Simulation summary

Calculations on MnPdPt2O6 (space group R3) with Boltzmann equation in r2SCAN+U (remark: without scattering by spins) yield a ratio of maximum to minimum directional lattice thermal conductivity at 300 K from the Boltzmann transport equation with r2SCAN+U of 1.82, a lowest directional κ_L at 300 K (r2SCAN+U, phonon BTE) of 9.60 W/(m·K) and a r2SCAN+U direction-averaged lattice thermal conductivity κ_L at 300 K of 14.8 W/(m·K). Calculations on V₂WO₆ (space group P4₂/mnm, tetragonal) with Boltzmann equation in r2SCAN+U (remark: without scattering by spins) yield a ratio of maximum to minimum directional lattice thermal conductivity at 300 K from the Boltzmann transport equation with r2SCAN+U of 1.41, a lowest directional κ_L at 300 K (r2SCAN+U, phonon BTE) of 8.16 W/(m·K) and a Tr(κ_ph)/3 at 300 K from the phonon Boltzmann equation at the r2SCAN+U level of 10.41 W/(m·K). Calculations on WSi₂O₆ (space group C2/c, monoclinic) with Boltzmann equation in r2SCAN+U (remark: without scattering by spins) yield a ratio of maximum to minimum directional lattice thermal conductivity at 300 K from the Boltzmann transport equation with r2SCAN+U of 1.83, a lowest directional κ_L at 300 K (r2SCAN+U, phonon BTE) of 4.22 W/(m·K) and a Tr(κ_ph)/3 at 300 K from the phonon Boltzmann equation at the r2SCAN+U level of 5.69 W/(m·K). With Boltzmann equation in r2SCAN+U, we obtain for Rb₂Ni₂(SO₄)₃ langbeinite (temperature: 300) a ratio of maximum to minimum directional lattice thermal conductivity at 300 K from the Boltzmann transport equation with r2SCAN+U of 1.00, an average frequency-normalised phonon broadening at 300 K at the r2SCAN+U level of 4.5 % and a fraction of the lattice thermal conductivity from wave-like tunneling at 300 K in r2SCAN with a Hubbard U correction of 40 %. With Boltzmann equation in r2SCAN+U, we obtain for α-TiO (remark: without scattering by electrons or spins) a ratio of maximum to minimum directional lattice thermal conductivity at 300 K from the Boltzmann transport equation with r2SCAN+U of 1.23, a lowest directional κ_L at 300 K (r2SCAN+U, phonon BTE) of 18.60 W/(m·K) and a r2SCAN+U direction-averaged lattice thermal conductivity κ_L at 300 K of 21.14 W/(m·K). Measurements on TiO (cubic NaCl type, Fm-3m) find a thermal conductivity of 11 W/(m K). Calculations on Na₄NiRuO₆ (space group C2, monoclinic) with Boltzmann equation in r2SCAN+U (remark: without scattering by spins) yield a ratio of maximum to minimum directional lattice thermal conductivity at 300 K from the Boltzmann transport equation with r2SCAN+U of 1.39, a lowest directional κ_L at 300 K (r2SCAN+U, phonon BTE) of 3.24 W/(m·K) and a r2SCAN+U direction-averaged lattice thermal conductivity κ_L at 300 K of 3.75 W/(m·K). With Boltzmann equation in r2SCAN+U, we obtain for NiPtO₃ (space group P2₁/c, monoclinic) (remark: without scattering by spins) a ratio of maximum to minimum directional lattice thermal conductivity at 300 K from the Boltzmann transport equation with r2SCAN+U of 1.46, a lowest directional κ_L at 300 K (r2SCAN+U, phonon BTE) of 17.13 W/(m·K) and a r2SCAN+U direction-averaged lattice thermal conductivity κ_L at 300 K of 20.8 W/(m·K). Calculations on NiB4O7 (space group Ama2) with Boltzmann equation in r2SCAN+U (remark: without scattering by spins) yield a ratio of maximum to minimum directional lattice thermal conductivity at 300 K from the Boltzmann transport equation with r2SCAN+U of 1.39, a lowest directional κ_L at 300 K (r2SCAN+U, phonon BTE) of 17.44 W/(m·K) and a r2SCAN+U direction-averaged lattice thermal conductivity κ_L at 300 K of 21.1 W/(m·K). With Boltzmann equation in r2SCAN+U, we obtain for LuTiO₃ perovskite (remark: without scattering by spins) a ratio of maximum to minimum directional lattice thermal conductivity at 300 K from the Boltzmann transport equation with r2SCAN+U of 1.24, a lowest directional κ_L at 300 K (r2SCAN+U, phonon BTE) of 4.09 W/(m·K) and a r2SCAN+U direction-averaged lattice thermal conductivity κ_L at 300 K of 4.50 W/(m·K). With Boltzmann equation in r2SCAN+U, we obtain for Sc₃MoO₆ (space group R3̄, rhombohedral) (remark: without scattering by spins) a ratio of maximum to minimum directional lattice thermal conductivity at 300 K from the Boltzmann transport equation with r2SCAN+U of 1.05, a lattice thermal conductivity along the least conductive direction at 300 K (r2SCAN+U) of 12.3 W/(m·K) and a Tr(κ_ph)/3 at 300 K from the phonon Boltzmann equation at the r2SCAN+U level of 12.54 W/(m·K). With Boltzmann equation in r2SCAN+U, we obtain for MnAl₂O₄ (space group P4₁22, tetragonal) (remark: without scattering by spins) a ratio of maximum to minimum directional lattice thermal conductivity at 300 K from the Boltzmann transport equation with r2SCAN+U of 1.09, a lattice thermal conductivity along the least conductive direction at 300 K (r2SCAN+U) of 16.7 W/(m·K) and a Tr(κ_ph)/3 at 300 K from the phonon Boltzmann equation at the r2SCAN+U level of 17.13 W/(m·K). With Boltzmann equation in r2SCAN+U, we obtain for NbV₃O₈ (space group Cm, monoclinic) (remark: without scattering by spins) a ratio of maximum to minimum directional lattice thermal conductivity at 300 K from the Boltzmann transport equation with r2SCAN+U of 1.65, a lowest directional κ_L at 300 K (r2SCAN+U, phonon BTE) of 5.22 W/(m·K) and a Tr(κ_ph)/3 at 300 K from the phonon Boltzmann equation at the r2SCAN+U level of 6.48 W/(m·K).